Computed values

Al2GaPSb2 [Imm2] was studied in PBEsol, where its hole conductivity effective mass (directional harmonic mean) equals 0.157 m_0, its arithmetic mean of the Voigt and Reuss shear moduli equals 34.09 GPa, its aggregate Young's modulus Y (VRH) equals 86.19 GPa, its Poisson's ratio from the Hill-averaged bulk and shear moduli equals 0.264 and its empirical-model Hv equals 5.147 GPa.